## Na5PuO6 [C2/m], neutral V_O (site 1 of 2), calculated in a cell of 36 atoms
PBEsol results
maximum host-atom displacement Δr_max: 0.324 Å

## YPt2Cu [P4/mmm], neutral H_i, calculated in a cell of 32 atoms
r2SCAN results
maximum host-atom displacement Δr_max: 0.150 Å

## ZrCl2I2 [P2/c], neutral Cu_i, calculated in a cell of 30 atoms
r2SCAN+D3(BJ) results
maximum host-atom displacement Δr_max: 0.369 Å

## Cs2MnCl6 [Fm-3m], neutral Mn_i, calculated in a cell of 36 atoms
r2SCAN results
maximum host-atom displacement Δr_max: 0.411 Å

## Mg8Pd2Sn3 [Cmmm], neutral V_Mg (7-fold site), calculated in a cell of 26 atoms
r2SCAN results
maximum host-atom displacement Δr_max: 0.714 Å

## VWIr2 [P4/mmm], neutral H interstitial, 32-atom cell
r2SCAN results
maximum host-atom displacement Δr_max: 0.071 Å

## Cd4SSe2Te [Amm2], neutral Te_i, calculated in a cell of 32 atoms
HSE06 results
maximum host-atom displacement Δr_max: 0.879 Å

## In3Al4P4Sb3 [R3m], neutral Al_i, calculated in a cell of 42 atoms
PBEsol results
maximum host-atom displacement Δr_max: 1.951 Å